Computed values

Calculations on WMoRe2 (Fm-3m) with DFT (LDA) yield a shear modulus of elasticity of 139 GPa and a Young's modulus E of 368 GPa. With r²SCAN+U, we obtain for Li2MnHfO4 (P4_1, #76) a shear modulus of elasticity of 49 GPa and a Young's modulus E of 123 GPa. With DFT-r2SCAN, we obtain for Ti2Os3Si (P-3m1, #164) a shear modulus of elasticity of 158 GPa and a Young's modulus E of 401 GPa. With DFT-r2SCAN, we obtain for alumotantite (AlTaO4) a shear modulus of elasticity of 143 GPa and a Young's modulus E of 363 GPa. Calculations on V2Se9 (C2/c, #15) with r²SCAN+rVV10 yield a shear modulus of elasticity of 8 GPa and a Young's modulus E of 22 GPa. With r²SCAN+rVV10, we obtain for CsK5Mg6F18 (C2/m, #12) a shear modulus of elasticity of 51 GPa and a Young's modulus E of 126 GPa. Calculations on Na6Mg3Si4Se12 (P2, #3) with r²SCAN+rVV10 yield a shear modulus of elasticity of 24 GPa and a Young's modulus E of 60 GPa. With DFT-r2SCAN, we obtain for Fe3Pd8 (C2/m, #12) a shear modulus of elasticity of 60 GPa and a Young's modulus E of 163 GPa. With DFT-r2SCAN, we obtain for TaNiPd4Au4 (Amm2, #38) a shear modulus of elasticity of 44 GPa and a Young's modulus E of 121 GPa. Calculations on TiCoGe (P-62m) with DFT-r2SCAN yield a shear modulus of elasticity of 85 GPa and a Young's modulus E of 219 GPa. Calculations on Zn2PtO4 (Cm, #8) with DFT-r2SCAN yield a shear modulus of elasticity of 58 GPa and a Young's modulus E of 157 GPa. Calculations on VSiO(PO4)2 (P-1, #2) with DFT-r2SCAN yield a shear modulus of elasticity of 24 GPa and a Young's modulus E of 56 GPa. With DFT-r2SCAN, we obtain for LiCuMgSiO4 (Pc, #7) a shear modulus of elasticity of 40 GPa and a Young's modulus E of 108 GPa. Calculations on TaW4C5 (P63/mmc) with DFT-r2SCAN yield a shear modulus of elasticity of 231 GPa and a Young's modulus E of 578 GPa. With r²SCAN+U, we obtain for Mg4MnO5 (I4/m) a shear modulus of elasticity of 116 GPa and a Young's modulus E of 281 GPa. With DFT-r2SCAN, we obtain for MoAuB2 (P3m1) a shear modulus of elasticity of 103 GPa and a Young's modulus E of 267 GPa. With DFT-r2SCAN, we obtain for Dy2Hf2O7 pyrochlore a shear modulus of elasticity of 105 GPa and a Young's modulus E of 265 GPa. With DFT-r2SCAN, we obtain for mullite-type Bi2Al4O9 a shear modulus of elasticity of 79 GPa and a Young's modulus E of 194 GPa. With DFT-r2SCAN, we obtain for ThMo4Ge2 (Pnnm, #58) a shear modulus of elasticity of 76 GPa and a Young's modulus E of 199 GPa. With DFT-r2SCAN, we obtain for Y2CrO6 (Pnma) a shear modulus of elasticity of 32 GPa and a Young's modulus E of 83 GPa. Calculations on Li2Al2Ta2O9 (P-3c1, #165) with DFT-r2SCAN yield a shear modulus of elasticity of 63 GPa and a Young's modulus E of 161 GPa. With DFT-r2SCAN, we obtain for La3Sb2Se3 (I4/mmm, #139) a shear modulus of elasticity of 34 GPa and a Young's modulus E of 85 GPa. With DFT-r2SCAN, we obtain for Ba3Ir2Ga3 (Cmcm) a shear modulus of elasticity of 14 GPa and a Young's modulus E of 38 GPa. With r²SCAN+rVV10, we obtain for Nb3S4 (P-1) a shear modulus of elasticity of 64 GPa and a Young's modulus E of 163 GPa. With r²SCAN+U, we obtain for 2H-BaNiO3 a shear modulus of elasticity of 29 GPa and a Young's modulus E of 80 GPa. Calculations on SrLa2AlThN3 (I4mm) with DFT-r2SCAN yield a shear modulus of elasticity of 38 GPa and a Young's modulus E of 92 GPa. Calculations on GeNb5WSeS6 (Pm, #6) with DFT-r2SCAN yield a shear modulus of elasticity of 48 GPa and a Young's modulus E of 122 GPa. With DFT-r2SCAN, we obtain for CaCdHf2O6 (R3, #146) a shear modulus of elasticity of 82 GPa and a Young's modulus E of 214 GPa. With DFT (LDA), we obtain for HfNb2C2 (R-3m, #166) a shear modulus of elasticity of 118 GPa and a Young's modulus E of 305 GPa. Calculations on HfTa2C2 (R-3m, #166) with DFT-r2SCAN yield a shear modulus of elasticity of 175 GPa and a Young's modulus E of 430 GPa. Calculations on Cu2MgMn2O6 (C2/m, #12) with r²SCAN+U yield a shear modulus of elasticity of 45 GPa and a Young's modulus E of 122 GPa. With DFT-r2SCAN, we obtain for PtIn (P213) a shear modulus of elasticity of 34 GPa and a Young's modulus E of 94 GPa.